DFT results

Task: estimate the DFT-PBEsol result for V2TaC in No. 63.
Answer: density of states within about 0.2 eV of the Fermi energy 0.442 states/eV per atom, G_VRH 163.1 GPa, Young's modulus (Voigt–Reuss–Hill average) 408.4 GPa, ν_VRH 0.252, polycrystalline P-wave velocity 6.820 km/s and polycrystalline shear wave velocity 3.927 km/s

Q: What does DFT-r2SCAN give for ZrAu in Cmcm?
A: The density of states within about 0.2 eV of the Fermi energy is 1.051 states/eV per atom, the ⟨vF⟩ is 2.581 10⁵ m/s, the Drude plasma energy ħω_p averaged over directions is 3.623 eV and the bulk resistivity × MFP, directional mean is 13.04 10⁻¹⁶ Ω m².

Task: estimate the DFT-PBEsol result for ZnRhV in No. 129 (-3% biaxial strain in the (001) plane) (remark: doubtful: the average over energy may be far from the value at the Fermi level itself, and can even change the other way).
Answer: density of states within about 0.2 eV of the Fermi energy 0.738 states/eV per atom

Task: estimate the LDA (VWN) result for VTa2 in No. 139 (on the lattice of Ta2Nb).
Answer: density of states within about 0.2 eV of the Fermi energy 1.693 states/eV per atom and ⟨vF⟩ 3.697 10⁵ m/s

Task: estimate the DFT (LDA) result for AuSr2 in No. 225.
Answer: density of states within about 0.2 eV of the Fermi energy 0.989 states/eV per atom and ⟨vF⟩ 3.842 10⁵ m/s

Q: What does DFT-HSE06 give for Co3GeAl2 in No. 123?
A: The density of states within about 0.2 eV of the Fermi energy is 0.264 states/eV per atom, the spin polarization around the Fermi energy is 1.95 % and the maximum atom-resolved spin moment is 0.975 μB.

Task: estimate the r2SCAN+D3(BJ)-ATM result for MoNbVP3 in No. 146.
Answer: density of states within about 0.2 eV of the Fermi energy 0.484 states/eV per atom

Q: What does r2SCAN-L give for ZnCa3O in No. 221?
A: The density of states within about 0.2 eV of the Fermi energy is 0.593 states/eV per atom.

Q: What does HISS give for W3MoTa6 in No. 38?
A: The density of states within about 0.2 eV of the Fermi energy is 0.699 states/eV per atom.

Q: What does DFT-PBEsol give for Al2Co3 in No. 166?
A: The density of states within about 0.2 eV of the Fermi energy is 1.087 states/eV per atom, the spin polarization around the Fermi energy is -67.63 %, the G_VRH is 47.56 GPa, the Young's modulus (Voigt–Reuss–Hill average) is 129.4 GPa, the elastic stiffness coefficient c11 is 262.5 GPa and the elastic stiffness coefficient c12 is 160.7 GPa.

Task: estimate the PBEsol+SOC result for NiPtSi2 in No. 99.
Answer: density of states within about 0.2 eV of the Fermi energy 0.259 states/eV per atom

Q: What does BEEF-vdW give for V4CN3 in No. 10?
A: The density of states within about 0.2 eV of the Fermi energy is 0.570 states/eV per atom.

Task: estimate the r2SCAN+D3(BJ) result for TeSe2 in No. 65.
Answer: density of states within about 0.2 eV of the Fermi energy 0.611 states/eV per atom, ⟨vF⟩ 4.170 10⁵ m/s and energy difference ΔE with respect to the C2 phase 98.88 meV atom⁻¹

Task: estimate the HISS result for InNiRhCd in No. 216.
Answer: density of states within about 0.2 eV of the Fermi energy 0.419 states/eV per atom and ⟨vF⟩ 6.303 10⁵ m/s

Q: What does DFT (LDA) give for Mg4RhCu in I422?
A: The density of states within about 0.2 eV of the Fermi energy is 0.243 states/eV per atom.

Task: estimate the DFT-HSE06 result for SnRhSr in No. 129 (+1% uniaxial strain along [110]).
Answer: density of states within about 0.2 eV of the Fermi energy 0.531 states/eV per atom, strain energy per atom 1.064 meV atom⁻¹ and uniaxial stress σ (positive in tension) 1.248 GPa